r²SCAN+rVV10 predicts that a surface Ti atom (bonded to H and 8 Si, and to Si of the adsorbate; 0.1 Å above the adsorbate-free surface's top heavy atom) beside intact adsorbed SiH2Cl2 on bare TiSi2 (001) substrate (C54 phase) (areal coverage of 0.64 per square nanometer) (remark: the thin slab distorts; the surface is metastable, as it has a lower form; at best metastable, as a reacted form is lower) has a bond length Ti-H of 1.85 Å, a shortest bond length Ti-Si of 2.58 Å, a longest bond length Ti-Si of 3.05 Å and a bond length Ti-Si (to the adsorbate) of 2.57 Å.